rhombohedral Sb2Te3, Y replacing Sb (YSb) by DD-RSH-CAM -> distance from the Y atom to its nearest neighbour, Te (charge 0) 3.05 Å, displacement of the Y atom from the lattice site (charge 0) 0.12 Å